- Au2 Cu1 Mn1 in Pmmn, no. 59: r²SCAN states at the Fermi level per eV per atom of its element (Mn 3d) 0.38, states at the Fermi level per eV per atom of its element (Cu 3d) 0.083, states at the Fermi level per eV per atom of its element (Au 5d) 0.083
- In3 Ir1 Sr1 in P21/m, no. 11: r²SCAN interband ε2 (0.5 eV) 77, interband ε2 (0.75 eV) 45, interband ε2 (1 eV) 37, interband ε2 (1.25 eV) 28, interband ε2 (1.5 eV) 19, interband ε2 (2 eV) 14